First-principles data

Within r2SCAN+rVV10, a free-standing (001) film of 6 cation layers cut from monoclinic (P21/c) Hf0.5Zr0.5O2 (Hf and Zr in alternate planes, with 2 H2O taken up on each face per 27 Å² cell) (remark: not checked against measurements) is found to have a diagonal component of the surface stress tensor along the 5.11 Å cell edge (tension positive) of 0.06 N/m, a surface stress in the in-plane direction orthogonal to the 5.11 Å edge of the surface cell (positive values tensile) of 1.30 N/m and a magnitude of the shear component of the surface stress along the 5.11 Å axis of 0.57 N/m.